DFT results

| Crystal | Method | Energy relative to the starting structure [eV] |
|---|---|---|
| Si: silicon with 1 C, 1 P and 1 H added, and 1 Si removed, in charge state +2, structure 2a6bb5 | PBEsol | 0.53 |